[LAK on r²SCAN geometries] a-InGaZnO₄ cooled at a rate of 3 × 10¹² K/s, O atom (bonded to 2 In, 1 Ga and 1 Zn; 3.18 Å from the defect) at an O vacancy (charge 0; the missing O was bonded to 2 Ga and 1 Zn; nearest metals Zn at 1.4 Å, Ga at 1.6 Å, Ga at 2.6 Å, Ga at 3.2 Å and Zn at 3.5 Å) (remark: such values missed their lab check; a learned potential made the glass; the sign means little, as η is near 1): ¹⁷O NMR quadrupolar coupling parameter C_Q = -2.97 MHz